Sn4Si3Ge5 (space group P3m1), neutral Ge vacancy (next to 3 Si and 1 Sn), 36-atom cell / r²SCAN / mean outward shift of the defect site's first shell of neighbours: -0.513 Å / largest shift of a host atom: 2.213 Å
Y2BiSbO8 (space group Cmmm), Bi_Y⁰ defect, supercell of 24 atoms / PBEsol / mean outward shift of the defect site's first shell of neighbours: 0.026 Å / largest shift of a host atom: 0.052 Å
ScFe4Ga (space group F-43m), neutral Fe vacancy, 24-atom cell / r²SCAN / mean outward shift of the defect site's first shell of neighbours: -0.029 Å / largest shift of a host atom: 0.091 Å
SrIr4Zn8 (space group C2/m), Ir_Zn⁰ defect (next to 4 Ir and 6 Zn), supercell of 26 atoms / r²SCAN / mean outward shift of the defect site's first shell of neighbours: -0.021 Å / largest shift of a host atom: 0.098 Å
Ti3Cu4Ge2 (space group P31m), Ge_Cu⁰ defect (12-fold site), supercell of 27 atoms / r²SCAN / mean outward shift of the defect site's first shell of neighbours: 0.028 Å / largest shift of a host atom: 0.102 Å
Pb2SeTe (space group C2/m), Se_Pb⁰ defect (site 1 of 2), supercell of 36 atoms / r²SCAN / mean outward shift of the defect site's first shell of neighbours: -0.003 Å / largest shift of a host atom: 0.397 Å
In5Ga3As5Sb3 (space group Cm), As_Ga⁰ defect (site 2 of 3), supercell of 48 atoms / r²SCAN / mean outward shift of the defect site's first shell of neighbours: 0.124 Å / largest shift of a host atom: 0.194 Å
BaSrPt (space group P3m1), V_Sr⁰ defect, supercell of 27 atoms / r²SCAN / mean outward shift of the defect site's first shell of neighbours: 0.090 Å / largest shift of a host atom: 0.101 Å
Cs2TeO2F4 (space group C2/m), neutral F vacancy, 36-atom cell / r²SCAN / mean outward shift of the defect site's first shell of neighbours: -0.123 Å / largest shift of a host atom: 0.287 Å
Ta4FePt (space group P4/mcc), V_Pt⁰ defect, supercell of 24 atoms / r²SCAN / mean outward shift of the defect site's first shell of neighbours: -0.045 Å / largest shift of a host atom: 0.072 Å
MgY4Te5 (space group I4/m), V_Y⁰ defect, supercell of 30 atoms / r²SCAN / mean outward shift of the defect site's first shell of neighbours: -0.043 Å / largest shift of a host atom: 0.172 Å
Y3In3ZrTe8 (space group R-3m), Zr_In⁰ defect, supercell of 30 atoms / r²SCAN / mean outward shift of the defect site's first shell of neighbours: -0.234 Å / largest shift of a host atom: 0.308 Å